Within DD-RSH-CAM with spin-orbit coupling, Si$_2$As$_2$H$_7$ (P$\bar{1}$, #2) is found to have a calculated minimum direct energy gap less the fundamental gap with the dielectric-dependent range-separated hybrid DD-RSH-CAM of 0.32 eV.

Hf$_2$GaC (P6$_3$/mmc, #194) was studied in DFT-r2SCAN, where its mass density equals 11.24 g/cc, its signed distance to the hull of all other phases (positive above) equals 20 meV/atom, its E$_{coh}$ equals 6.64 eV per atom and its DOS at the Fermi level equals 0.25 per eV per atom.

The (11$\bar{1}$) face of Ag$_2$HgSiSeS$_3$ (Cm, #8) was studied in DFT-r2SCAN (remark: perhaps lowered by a distortion), where its γ$_{surf}$ equals 0.32 J m⁻².

Within DFT-r2SCAN, the (211) face of Sc$_2$CuAu (Fm$\bar{3}$m, #225) is found to have a work function φ of 3.44 eV.

Within DFT-HSE06, Sc$_3$Cu$_3$Sb$_4$ (I$\bar{4}$3d, #220) is found to have a calculated VBM–CBM gap of 0.55 eV.

Fe$_9$O$_{10}$ (P$\bar{1}$, #2) was studied in r2SCAN+U, where its shear elastic modulus equals 51 GPa and its Young's modulus E equals 134 GPa.

Ca$_3$Ga$_3$Ge$_2$NbO$_{14}$ (P321, #150) was studied in DFT-HSE06, where its atomic volume equals 12.7 A^3/atom.

Within G0W0 from r2SCAN (with r2SCAN's spin-orbit coupling added), CdBeTe$_2$ (I$\bar{4}$2d, #122) is found to have a calculated direct bandgap E$_g$,dir (G0W0 with SOC) of 2.75 eV and a calculated difference between the direct and fundamental band gaps (G0W0+SOC) of 0.00 eV.